DFT results

Crystal  Symmetry  Theory  Result
RbKBeBr4  P2_1/m  r2SCAN+rVV10  volume 31 Å³ per atom
YCuZnSi2  I-4m2  r²SCAN  mean Bader basin volume (Y) 15.3 Å³; mean Bader basin volume (Cu) 14.5 Å³; mean Bader basin volume (Zn) 14.0 Å³; mean Bader basin volume (Si) 18.8 Å³